Simulation summary

* Ge3Si (space group Pmma, #51): LDA theoretical band gap 0.37 eV
* RuAgO3 (space group Pmmm): HSE06 ΔHf -0.53 eV/atom
* ReRhCoSi (space group F-43m, #216): HISS (remark: without LO-TO splitting) highest optical phonon frequency at Γ 250 cm⁻¹
* K2Rb2SSe (space group P4mm, #99): AK13 effective mass of electrons 0.71 m₀
* Li2YSbSe4 (space group P2/m): rMGGAC effective mass of electrons 0.42 m₀
* Mn2N (space group P6_3/mmc, #194): PET-OMat-S (machine-learned potential) frequency of the lowest Γ-point optical mode (negative values denote imaginary frequencies) 167.7 cm⁻¹
* NiCo3GeSi3 (space group R3): PET-OMat-S (machine-learned potential) (remark: without LO-TO splitting) highest optical phonon frequency at Γ 406 cm⁻¹
* BaMgPd2In2 (space group P-3m1, #164): rSCAN near-Fermi-level density of states (DOS, window half-width ≈ 0.2 eV) 0.533 states/eV per atom
* SrPt3Cu2 (space group P6/mmm, #191): PBEsol ρλ along the c-axis 17.09 10⁻¹⁶ Ω m², Voigt-Reuss-Hill Poisson ratio ν_VRH 0.302, longitudinal wave velocity of the polycrystalline aggregate 4.378 km/s, aggregate shear-wave velocity VS 2.330 km/s, Debye temperature from elastic constants 301.0 K
* SnSiGe3 (space group C2/m, #12): LDA near-Fermi-level density of states (DOS, window half-width ≈ 0.4 eV) 0.067 states/eV per atom
* Sr2PdO4 (space group Cmmm, #65): SevenNet-l3i5 (machine-learned potential) volume per atom 17.3 Å3/atom
* Ba2Sr2Cu (space group P4/mmm): PET-OMat-S (machine-learned potential) volume per atom 49.6 Å3/atom
* TaNb5S6 (space group P-31m, #162): MACE-MPA-0 (machine-learned potential) volume per atom 15.7 Å3/atom
* TaNi (space group P4/mmm): PBEsol (remark: without LO-TO splitting) highest optical phonon frequency at Γ 225 cm⁻¹
* PdNiSi (space group P4/nmm): PET-OMat-S (machine-learned potential) (remark: without LO-TO splitting) highest optical phonon frequency at Γ 414 cm⁻¹
* Sr2CdI6 (space group C2/m, #12): rVV10 frequency of the lowest Γ-point optical mode (negative values denote imaginary frequencies) 13.61 cm⁻¹
* Zn4TaNbN6 (space group Cm, #8): GAM (remark: doubtful: it includes the strain energy of another functional's geometry) ΔHf -0.10 eV/atom
* PtFe2Ni (space group R-3m, #166): MACE-MPA-0 (machine-learned potential) elastic constant C44 61.66 GPa, Voigt-Reuss-Hill Poisson ratio ν_VRH 0.337, longitudinal wave velocity of the polycrystalline aggregate 4.955 km/s, aggregate shear-wave velocity VS 2.455 km/s, Debye temperature from elastic constants 348.3 K
* Li4AgBr5 (space group R3m): vdW-DF-cx hole effective mass (harmonic mean over directions) 1.202 m₀
* RbCsO (space group F-43m): LDA hole effective mass (harmonic mean over directions) 2.064 m₀, G_Hill 8.53 GPa, E_VRH 23.57 GPa, elastic constant C11 76.56 GPa, elastic constant C12 11.23 GPa
* Mn2FeAl (space group P4/mmm): PBEsol elastic constant C12 62.45 GPa, elastic constant C13 164.2 GPa, elastic constant C33 210.9 GPa, elastic constant C44 180.4 GPa, largest local magnetic moment (spin contribution) 1.825 μB, Voigt-Reuss-Hill Poisson ratio ν_VRH 0.276
* MgSiO3 (space group R32, #155): GW (G₀W₀@r²SCAN) theoretical band gap 8.31 eV; vs measured: MgSiO3 (enstatite, Pbca): band gap = 8.8 eV (300 K, normal-incidence specular reflectance)
* LaCo2BSi (space group I4mm, #107): HSE06 volume per atom 14.6 Å3/atom
* KSnFI2 (space group P2_1/m, #11), (001)-plane biaxial strain: -1.5%: r²SCAN+D3(BJ) d_max from I to its first coordination shell 3.169 Å, strain perpendicular to the (001) plane 1.448 %